First-principles data

Task: estimate the RPBE result for diffusive transport of bromine in the bulk of rhodium (remark: the same calculation in r2SCAN missed its lab check).
Answer: Em of the Br–vacancy complex on Rh sites 2.00 eV